First-principles data

Compound  Symmetry  System  Method  Remark  Surface energy [J/m2]
CoNi2Al4  R-3m  (0001) surface, 12.9 Å film  MACE-MPA-0 (machine-learned potential)  -  1.59
monoclinic Ni3Pt2Co2  #12  (100) slab, 8.0-Å-thick slab  HSE12s  doubtful: it includes the strain energy of another functional's geometry  1.44
tetragonal Cu4Ni4Rh  #139  (100) slab, 7.6-Å-thick slab  DFT-HSE06  doubtful: it includes the strain energy of another functional's geometry  1.06
SrInP  Pnma  (100) surface, 3.7 Å film  SCAN+rVV10  doubtful: it includes the strain energy of another functional's geometry  0.69
NaCl-type SnSe  -  (110) slab, 8.4-Å-thick slab  DFT-PBEsol  -  0.32
tetragonal Co4Fe  #87  (110) slab, 13.2-Å-thick slab  BEEF-vdW  doubtful: it includes the strain energy of another functional's geometry  2.49
orthorhombic RuWNb2O8  #65  (010) slab, 6.9-Å-thick slab  DFT-r2SCAN  -  1.19
hexagonal ZnCuAs  #186  (11-20) slab, 4.1-Å-thick slab  DFT-HSE06  doubtful: it includes the strain energy of another functional's geometry  0.47
tetragonal Ga2Mo2Ti  #127  (100) slab, 16.7-Å-thick slab  r²SCAN+SOC  doubtful: it includes the strain energy of another functional's geometry  2.76
tetragonal Al2ScLa  #123  (110) slab, 10.0-Å-thick slab  PET-OMat-S (machine-learned potential)  -  0.92
tetragonal Al5CuRh4  #123  (110) slab, 8.4-Å-thick slab  DFT-HSE06  doubtful: it includes the strain energy of another functional's geometry  1.90
monoclinic La2Se3  #11  (100) slab, 8.2-Å-thick slab  DFT (LDA)  doubtful: it includes the strain energy of another functional's geometry  0.62
monoclinic Zn6Ag3Au2  #12  (100) slab, 18.7-Å-thick slab  r²SCAN+SOC  doubtful: it includes the strain energy of another functional's geometry  0.76
hexagonal SnGaHf4N2  #187  (11-20) slab, 6.4-Å-thick slab  PET-OMAD-S (machine-learned potential)  -  1.74
PtAg  R-3m  (10-11) surface, 9.6 Å film  EAM (force field)  -  1.59
orthorhombic Al4GaAsSb4  #44  (100) slab, 4.3-Å-thick slab  DFT-HSE06  -  0.50
tetragonal Sc3GeN  #127  (100) slab, 9.1-Å-thick slab  DFT-PBEsol  -  1.54
orthorhombic NiYLa2  #62  (100) slab, 10.4-Å-thick slab  MACE-MPA-0 (machine-learned potential)  -  0.90
hexagonal Ni3Mn  #194  (0001) slab, 4.0-Å-thick slab  PBEsol+SOC  doubtful: it includes the strain energy of another functional's geometry  2.23
cubic HoOH  #216  (110) slab, 3.7-Å-thick slab  DFT-PBEsol  -  0.95
tetragonal AuIrSr4  #123  (101) slab, 12.7-Å-thick slab  DFT-r2SCAN  -  0.46
hexagonal CaSr3Ba3  #176  (0001) slab, 10.3-Å-thick slab  PET-OMat-S (machine-learned potential)  -  0.23
hexagonal Ti3Hf3GeSi2  #189  (10-10) slab, 12.1-Å-thick slab  PET-MAD-S 1.6 (machine-learned potential)  -  2.40
orthorhombic AlAu2  #62  (001) slab, 17.7-Å-thick slab  DFT-PBEsol  -  1.37
B27 FeB  -  (001) slab, 5.9-Å-thick slab  DFT-r2SCAN  doubtful: it includes the strain energy of another functional's geometry  2.42
hexagonal RhSc6As2  #189  (10-10) slab, 19.0-Å-thick slab  DFT-HSE06  doubtful: it includes the strain energy of another functional's geometry  0.84
tetragonal InRh2Hf2  #127  (101) slab, 10.3-Å-thick slab  DFT-HSE06  doubtful: it includes the strain energy of another functional's geometry  1.85
monoclinic NbZrLaN3  #11  (010) slab, 9.9-Å-thick slab  DFT-HSE06  doubtful: it includes the strain energy of another functional's geometry  1.88
hexagonal IrBaO3  #186  (10-10) slab, 9.9-Å-thick slab  r²SCAN+D3(BJ)  -  0.72
cubic ZnCoMn2  #216  (110) slab, 6.0-Å-thick slab  MACE-MPA-0 (machine-learned potential)  -  1.70
hexagonal InAuSc  #187  (11-20) slab, 4.7-Å-thick slab  DFT-HSE06  doubtful: it includes the strain energy of another functional's geometry  1.10
monoclinic Ga6Ag5Mg  #12  (010) slab, 13.2-Å-thick slab  DFT-r2SCAN  -  0.73